crystal; symmetry; system; functional; result
BaAlGeH; P3m1; temperature: 300, bands: hse06, carriers: holes, doping: 19; AMSET without the carriers' screening of phonons (r2SCAN's bands fitted to HSE06's, with spin-orbit coupling); "hole mobility at room temperature (AMSET) 81 cm²/(V s); hole drift mobility along the second-best axis at room temperature from AMSET 103 cm²/(V s); fraction of hole scattering due to polar phonons in the pure crystal at room temperature 89 %; polar optical phonon scattering rate of holes in the pure crystal at room temperature 30.9 per ps; AMSET-calculated mobility at room temperature for a hole concentration of 10¹⁹ cm⁻³ 58 cm²/(V s); p-type conductivity at p = 10¹⁹ cm⁻³ and 300 K (AMSET) 92 S/cm"
CuBe2BS4; Pc; temperature: 300, bands: hse06, carriers: holes, doping: 19; AMSET (r2SCAN's bands fitted to HSE06's, with spin-orbit coupling); "hole mobility at room temperature (AMSET) 219 cm²/(V s); hole drift mobility along the second-best axis at room temperature from AMSET 109 cm²/(V s); fraction of hole scattering due to polar phonons in the pure crystal at room temperature 85 %; polar optical phonon scattering rate of holes in the pure crystal at room temperature 8.5 per ps; AMSET-calculated mobility at room temperature for a hole concentration of 10¹⁹ cm⁻³ 48 cm²/(V s); p-type conductivity at p = 10¹⁹ cm⁻³ and 300 K (AMSET) 76 S/cm"
ZnBe4Se5; R3m; temperature: 300, bands: hse06, carriers: holes, doping: 19; AMSET (r2SCAN's bands fitted to HSE06's, with spin-orbit coupling); "hole mobility at room temperature (AMSET) 119 cm²/(V s); hole drift mobility along the second-best axis at room temperature from AMSET 178 cm²/(V s); fraction of hole scattering due to polar phonons in the pure crystal at room temperature 69 %; polar optical phonon scattering rate of holes in the pure crystal at room temperature 17.6 per ps; AMSET-calculated mobility at room temperature for a hole concentration of 10¹⁹ cm⁻³ 59 cm²/(V s); p-type conductivity at p = 10¹⁹ cm⁻³ and 300 K (AMSET) 94 S/cm"
KBeB2N3; #63; temperature: 300, bands: hse06, carriers: holes, doping: 19; AMSET (r2SCAN's bands fitted to HSE06's, with spin-orbit coupling); "hole mobility at room temperature (AMSET) 6 cm²/(V s); hole drift mobility along the second-best axis at room temperature from AMSET 8 cm²/(V s); fraction of hole scattering due to polar phonons in the pure crystal at room temperature 100 %; AMSET-calculated mobility at room temperature for a hole concentration of 10¹⁹ cm⁻³ 13 cm²/(V s); p-type conductivity at p = 10¹⁹ cm⁻³ and 300 K (AMSET) 20 S/cm; thermoelectric power from AMSET for 10¹⁹ holes/cm³ at room temperature 364 μV K⁻¹"
tetragonal perovskite PbTiO3; -; temperature: 300, carriers: holes, doping: 19; AMSET in r2SCAN with spin-orbit coupling; "hole mobility at room temperature (AMSET) 45 cm²/(V s); thermoelectric power from AMSET for 10¹⁹ holes/cm³ at room temperature 243 μV K⁻¹; maximum p-type power factor at room temperature from AMSET 12.5 μW/(cm K²)"
pyrite-type MgTe2; Pa-3; -; AMSET in r2SCAN with spin-orbit coupling; "hole mobility at room temperature (AMSET) 53 cm²/(V s); maximum p-type power factor at room temperature from AMSET 76.6 μW/(cm K²); thermoelectric power from AMSET for 10¹⁹ holes/cm³ at room temperature 424 μV K⁻¹"
SrHgO2; #166; temperature: 300, bands: hse06, carriers: holes, doping: 19; AMSET (r2SCAN's bands fitted to HSE06's, with spin-orbit coupling); "hole mobility at room temperature (AMSET) 7 cm²/(V s); hole drift mobility along the second-best axis at room temperature from AMSET 5 cm²/(V s); fraction of hole scattering due to polar phonons in the pure crystal at room temperature 99 %; polar optical phonon scattering rate of holes in the pure crystal at room temperature 149.5 per ps; AMSET-calculated mobility at room temperature for a hole concentration of 10¹⁹ cm⁻³ 9 cm²/(V s); p-type conductivity at p = 10¹⁹ cm⁻³ and 300 K (AMSET) 14 S/cm"